First-principles data

[OFR2] ordered Mo1.5W1.5Pt (space group R32) (remark: doubtful): average DOS within approximately ±0.2 eV of the Fermi level = 0.984 states/eV per atom
[PBEsol] Y3Au2Zn (space group P4/mmm): average DOS within approximately ±0.2 eV of the Fermi level = 0.697 states/eV per atom, shear modulus (VRH average) = 35.93 GPa, Hill Young's modulus E_H = 94.38 GPa, second-order elastic constant C11 = 122.5 GPa, second-order elastic constant C12 = 66.97 GPa, second-order elastic constant C13 = 64.07 GPa
[HSE06] MgRuNi2C (space group P4/mmm): average DOS within approximately ±0.2 eV of the Fermi level = 0.102 states/eV per atom
[r2SCAN+SOC] In2GaBi3 (space group I-4m2), on the lattice of In2GaSb3: average DOS within approximately ±0.2 eV of the Fermi level = 0.088 states/eV per atom
[vdW-DF-cx] Mn2Fe2PdCo (space group P2/m): average DOS within approximately ±0.2 eV of the Fermi level = 1.151 states/eV per atom, spin polarization near the Fermi level = -16.00 %, max. atomic spin moment m_s = 3.154 Bohr magnetons
[HSE06] Nb (space group Fd-3m): average DOS within approximately ±0.2 eV of the Fermi level = 0.799 states/eV per atom
[vdW-DF-cx] Y3SbTe2 (space group Immm): average DOS within approximately ±0.2 eV of the Fermi level = 0.497 states/eV per atom
[HSE06] Sc3Rh2 (space group P-3m1): average DOS within approximately ±0.2 eV of the Fermi level = 0.556 states/eV per atom
[optB88-vdW+SOC] VFeCoGa (space group F-43m): average DOS within approximately ±0.2 eV of the Fermi level = 0.807 states/eV per atom, max. atomic spin moment m_s = 0.549 Bohr magnetons, maximum absolute m_orb over all atomic sites = 0.005 Bohr magnetons
[r2SCAN] MnPt (space group Pmma) (remark: not the ground state; doubtful): average DOS within approximately ±0.2 eV of the Fermi level = 0.306 states/eV per atom, average Fermi velocity = 8.732 10⁵ m/s, spin polarization near the Fermi level = -15.34 %, max. atomic spin moment m_s = 4.191 Bohr magnetons; vs experiment: MnPt (ordered): ordered moment 4.3 μB (for Mn, neutron diffraction)
[optB88-vdW] Zn2PtAg (space group P4/mmm): average DOS within approximately ±0.2 eV of the Fermi level = 0.241 states/eV per atom
[vdW-DF-cx] Hf2InC MAX phase (space group P63/mmc): average DOS within approximately ±0.2 eV of the Fermi level = 0.251 states/eV per atom
[r2SCAN] Ti2CN (space group Pnnm), at the lattice parameters of Zr2CN: average DOS within approximately ±0.2 eV of the Fermi level = 0.413 states/eV per atom
[r2SCAN] Ti2CdN (space group Cmcm), at the lattice parameters of Zr2CdN: average DOS within approximately ±0.2 eV of the Fermi level = 0.731 states/eV per atom
[r2SCAN] Ba2AuCu (space group R3m), +2.4% axial strain in the [1-100] direction: average DOS within approximately ±0.2 eV of the Fermi level = 0.643 states/eV per atom, average Fermi velocity = 3.591 10⁵ m/s, E_strained − E_unstrained = 2.388 meV atom⁻¹, uniaxial normal stress (compression negative) = 0.833 GPa
[LDA] TiSnS2Te2 (space group P3m1): average DOS within approximately ±0.2 eV of the Fermi level = 0.281 states/eV per atom
[r2SCAN] GaAl2As3 (space group Immm): average DOS within approximately ±0.2 eV of the Fermi level = 0.448 states/eV per atom
[PBEsol] TiMoSi3C5 (space group P3m1), +1% (0001) biaxial strain: average DOS within approximately ±0.2 eV of the Fermi level = 0.333 states/eV per atom, E_strained − E_unstrained = 3.025 meV atom⁻¹, avg. in-plane stress (+ = tension) = 4.286 GPa
[SCAN+rVV10] Mg4RhPd (space group P4/mmm): average DOS within approximately ±0.2 eV of the Fermi level = 0.342 states/eV per atom
[HSE06] Hf2Te (space group I4/mmm), at the lattice parameters of Ti2Te: average DOS within approximately ±0.2 eV of the Fermi level = 0.395 states/eV per atom, average Fermi velocity = 7.712 10⁵ m/s
[HSE06] Ni3SnN (space group Pm-3m) (remark: doubtful: the k-mesh, or the interpolation on it, may be too coarse): average DOS within approximately ±0.2 eV of the Fermi level = 0.431 states/eV per atom
[revTPSS] TaTi2Ru3 (space group P4/mmm): average DOS within approximately ±0.2 eV of the Fermi level = 0.569 states/eV per atom
[r2SCAN+SOC] Al3BN2As2 (space group P3m1): average DOS within approximately ±0.2 eV of the Fermi level = 0.062 states/eV per atom
[PBEsol] Pd2AuCu3 (space group P4/mmm): average DOS within approximately ±0.2 eV of the Fermi level = 0.279 states/eV per atom
[r2SCAN] HfZrP2S2 (space group Imm2): average DOS within approximately ±0.2 eV of the Fermi level = 0.160 states/eV per atom
[HSE06] Lu3FeSb (space group P4/mmm), at the lattice parameters of La3FeSb: average DOS within approximately ±0.2 eV of the Fermi level = 0.902 states/eV per atom
[PBEsol] HgSn4Se5 (space group I4/m): average DOS within approximately ±0.2 eV of the Fermi level = 0.287 states/eV per atom, shear modulus (VRH average) = 19.41 GPa, Hill Young's modulus E_H = 52.26 GPa, second-order elastic constant C11 = 93.50 GPa, second-order elastic constant C12 = 40.32 GPa, second-order elastic constant C13 = 29.12 GPa
[PBEsol] NbCu2 (space group I4/mmm), at the lattice parameters of NbNi2: average DOS within approximately ±0.2 eV of the Fermi level = 0.686 states/eV per atom, average Fermi velocity = 3.648 10⁵ m/s
[r2SCAN] LaYCu2Ga2 (space group P-3m1): average DOS within approximately ±0.2 eV of the Fermi level = 0.668 states/eV per atom, direction-averaged Drude plasma frequency = 3.492 eV, Drude plasma frequency for light polarized in the basal plane = 3.500 eV, Drude plasma frequency for light polarized along c = 3.476 eV, ρ × λ (directional average) = 18.54 10⁻¹⁶ Ω m², in-plane ρ_0 × λ (⊥ c) = 19.70 10⁻¹⁶ Ω m²
[HSE06] Nb3Ti2Mo4 (space group P-3m1) (remark: doubtful): average DOS within approximately ±0.2 eV of the Fermi level = 0.833 states/eV per atom
[LDA] TiPtCoAl (space group F-43m) (remark: not the ground state): average DOS within approximately ±0.2 eV of the Fermi level = 1.040 states/eV per atom, average Fermi velocity = 2.371 10⁵ m/s, spin polarization near the Fermi level = -15.06 %, max. atomic spin moment m_s = 0.603 Bohr magnetons
[PBEsol] NaCl-type AlP: average DOS within approximately ±0.2 eV of the Fermi level = 0.329 states/eV per atom, average Fermi velocity = 6.650 10⁵ m/s, energy relative to zinc blende = 207.6 meV atom⁻¹